r2SCAN meta-GGA gives monoclinic Cu3AgZn2Ge2Se8 in C2, No. 5 a ΔE_f of -0.41 eV atom⁻¹.
r2SCAN meta-GGA gives orthorhombic As2S5 in Fdd2, No. 43 a ΔE_f of -0.10 eV atom⁻¹. Experiment gives As2S5 (amorphous) a formation enthalpy of -146 kJ/mol (298.15 K).
SevenNet-0 (machine-learned potential) predicts that Ge3Se2O4 in P1 has a ΔE_f of -1.08 eV atom⁻¹.
BEEF-vdW predicts that monoclinic Au4Ag2Cd2Sn in C2/m, No. 12 has a ΔE_f of -0.08 eV atom⁻¹.
TM gives tetragonal CoPdP in P4/nmm, No. 129 (remark: doubtful: it includes the strain energy of another functional's geometry) a ΔE_f of -0.64 eV atom⁻¹.
rMS-RPBEl gives MgLaInSiO6 in I-4 a ΔE_f of -2.40 eV atom⁻¹.
OFR2 gives Ti8Pd2CoCu in C2/m (remark: doubtful: it includes the strain energy of another functional's geometry) a ΔE_f of -0.30 eV atom⁻¹.
r2SCAN+rVV10 predicts that rhombohedral Hf2Ta5C7 in R-3m, No. 166 (remark: doubtful: it includes the strain energy of another functional's geometry) has a ΔE_f of -0.89 eV atom⁻¹.
DFT (PBEsol) gives IrPt2PdSi4 in Pm a ΔE_f of -0.74 eV atom⁻¹.
BEEF-vdW predicts that rhombohedral Cs5CuAs2 in R-3m, No. 166 (remark: doubtful: it includes the strain energy of another functional's geometry) has a ΔE_f of -0.30 eV atom⁻¹.
WC predicts that monoclinic MgCdZn2Te4 in Pm, No. 6 (remark: doubtful: it includes the strain energy of another functional's geometry) has a ΔE_f of -0.40 eV atom⁻¹.
r2SCAN meta-GGA gives monoclinic PdAgF4 in C2/m, No. 12 (remark: doubtful: it includes the strain energy of another functional's geometry) a ΔE_f of -1.39 eV atom⁻¹.
vdW-DF predicts that Hf4Te3SeH4I4 in R3m (remark: doubtful: it includes the strain energy of another functional's geometry) has a ΔE_f of -0.87 eV atom⁻¹.
DFT-LDA predicts that Y6Au4AlGa in I4/mmm (remark: doubtful: it includes the strain energy of another functional's geometry) has a ΔE_f of -0.78 eV atom⁻¹.
HSE06 hybrid DFT gives rhombohedral Y2NiZnO6 in R-3, No. 148 a ΔE_f of -2.35 eV atom⁻¹.
r2SCAN+SOC gives Zr3Ti2Ag in P4/mmm (remark: doubtful: it includes the strain energy of another functional's geometry) a ΔE_f of -0.01 eV atom⁻¹.
PET-OMAD-S (machine-learned potential) predicts that HgAlGaTe2Se2 in P1 has a ΔE_f of -0.43 eV atom⁻¹.
rVV10 predicts that an isolated sheet of monoclinic RhTeBr in P21/m, No. 11 (1L) has a ΔE_f of -0.44 eV atom⁻¹.
r2SCAN meta-GGA gives Mn4CoCu7Al4 in P-43m (remark: doubtful: it includes the strain energy of another functional's geometry) a ΔE_f of -0.25 eV atom⁻¹.
r2SCAN+SOC gives B2 LaTl (remark: doubtful: it includes the strain energy of another functional's geometry) a ΔE_f of -0.60 eV atom⁻¹.
rev-vdW-DF2 predicts that rhombohedral Ca2SCl2 in R-3m, No. 166 has a ΔE_f of -2.49 eV atom⁻¹.
rev-vdW-DF2 gives A15 V3Pd in Pm-3n, No. 223 a ΔE_f of -0.14 eV atom⁻¹.
DFT (PBEsol) gives rhombohedral InGa4PAs4 in R3m, No. 160 a ΔE_f of -0.28 eV atom⁻¹.
DFT (PBEsol) predicts that monoclinic Mg2GaAl2 in P2/m, No. 10 has a ΔE_f of -0.03 eV atom⁻¹.
r2SCAN+SOC gives tetragonal Zr2Nb2CN in P4mm, No. 99 a ΔE_f of -0.72 eV atom⁻¹.
PET-OMat-S (machine-learned potential) predicts that cubic Cu4SnPb7 in P-43m, No. 215 has a ΔE_f of 0.14 eV atom⁻¹.
DFT-LDA gives Ba2HfO4 in I4/mmm (remark: doubtful: it includes the strain energy of another functional's geometry) a ΔE_f of -3.64 eV atom⁻¹.
HSE06 hybrid DFT gives Hf3Pt2PdZnIn2 in Amm2 (remark: doubtful: it includes the strain energy of another functional's geometry) a ΔE_f of -0.88 eV atom⁻¹.
SCAN+rVV10 predicts that orthorhombic ordered TaSi1.5Ge0.5 in Amm2, No. 38 (remark: doubtful: it includes the strain energy of another functional's geometry) has a ΔE_f of -0.31 eV atom⁻¹.
mBEEF gives tetragonal ScFe2Pt9 in P4/mmm, No. 123 (remark: not the ground state) a ΔE_f of -0.61 eV atom⁻¹.
r2SCAN meta-GGA predicts that hexagonal Sc3Zn4SnSi in P-6, No. 174 has a ΔE_f of -0.54 eV atom⁻¹.
HSE06 hybrid DFT predicts that orthorhombic ordered Mg0.4Cd0.6Te in Imm2, No. 44 has a ΔE_f of -0.78 eV atom⁻¹.